1. MnTiO3 (0 0 1) in Pnma, 10.2 Å thin film: SOGGA (remark: not the ground state) electron affinity 3.7 eV
2. Sr2AsI in R-3m, (11-20) surface, 9.1 Å film: DFT-r2SCAN electron affinity 2.1 eV
3. SiS2, sheet: DFT-r2SCAN electron affinity 5.0 eV
4. ordered Mg0.5Zn0.5Te (1 0 0) in Pnma, 11.2 Å thin film: DFT-r2SCAN electron affinity 4.2 eV
5. 12H-CdI2 in P-3m1, sheet, 3 ML: DFT (LDA) (remark: doubtful) electron affinity 4.0 eV
6. CsMgTlTe2 (0 1 0) in C2/m, 9.4 Å thin film: AM05 electron affinity 2.0 eV
7. Lu2O3 in R-3c, (0001) surface, 9.8 Å film: r²SCAN+SOC electron affinity 1.0 eV; vs lab value: Lu2O3 (Ia-3): electron affinity = 2 eV
8. In2HfO5, (001) film, thickness t ≈ 11 Å (ordered-cell indices), Ga substitution at the outermost In sites: DFT-HSE06 electron affinity 4.1 eV
9. CaAgAsO4 in I-4, (100) surface, 5.6 Å film: DFT-HSE06 electron affinity 3.1 eV
10. In2Ga2Se3Te in Pm, sheet, 2 layers: vdW-DF2 electron affinity 5.4 eV
11. CsSbF4 in C2, (100) surface, 7.5 Å film: DFT-r2SCAN electron affinity 2.2 eV
12. ScInS3 in P21/m, sheet, 2 layers: r²SCAN+rVV10 electron affinity 4.6 eV
13. Rb2CaSn2Se4 in C2/m, (100) surface, 7.7 Å film: LAK electron affinity 2.9 eV
14. RbCrVCl6, (11-20) film, thickness ~9 Å, F replacing the outermost Cl atoms: DFT-r2SCAN (remark: doubtful: the cells may differ in a second way, such as a distortion that only some of them made, so their differences needn't come from the stated change) electron affinity 4.4 eV
15. In3Al2As4Sb (0 1 0) in Imm2, 4.3 Å thin film: PBEsol+D3 electron affinity 3.5 eV
16. CaLaAsSe in R3m, (11-20) surface, 12.8 Å film: DFT-HSE06 electron affinity 2.9 eV
17. MgHg2Zn2Te5 (11-20) in R3m, 8.9 Å thin film: DFT-PBEsol electron affinity 3.9 eV
18. Ti2PdS6 in P-1, sheet, 1-layer: r²SCAN+D3(BJ) electron affinity 5.3 eV
19. HfTiSnS6, neutral Ti-on-Hf antisite defect in a sheet, 36-site supercell: DFT-PBEsol (remark: doubtful) electron affinity 6.0 eV
20. Fr2NbSeBr5 (1 0 0) in I4mm, 7.6 Å thin film: DFT-r2SCAN electron affinity 4.5 eV
21. WSTe, sheet: TM electron affinity 3.8 eV
22. Cu2InGaSe2Te2 in C2, (100) surface, 11.8 Å film: DFT-r2SCAN electron affinity 3.8 eV
23. In3Ga2PAs4 in Cm, (010) surface, 8.3 Å film: r²SCAN+rVV10 electron affinity 3.9 eV
24. ordered In0.2Ga0.8As (1 0 0) in I-4m2, 6.1 Å thin film: HISS+SOC electron affinity 4.6 eV
25. KTlCdSnTe4 (0 1 0) in I222, 12.6 Å thin film: DFT-r2SCAN electron affinity 4.2 eV
26. SrCuSF in P4/nmm, (100) surface, 5.8 Å film: HISS electron affinity 2.1 eV
27. ordered MgBr0.5I1.5 in Pm, sheet, 2 ML: rVV10 electron affinity 3.0 eV
28. Sr2SbBr, (001) film, ~10 Å thick ({100} of the parent cubic lattice): WC electron affinity 2.8 eV
29. RbKZn2P2 in P-3m1, (11-20) surface, 10.1 Å film: DFT-HSE06 electron affinity 2.2 eV
30. SiP2, substitutional Ge on the P site (site 2 of 4) in a sheet, 1/32 substitution: DFT (LDA) electron affinity 5.3 eV
31. NiWO4 (0 1 0) in P2/c, 11.2 Å thin film: DFT-PBEsol (remark: not the ground state) electron affinity 6.8 eV
32. corundum-type V2O3 (10-11) in R-3c, 6.0 Å thin film: HSE12 (remark: doubtful: this k-mesh is coarse for a metal) electron affinity 4.0 eV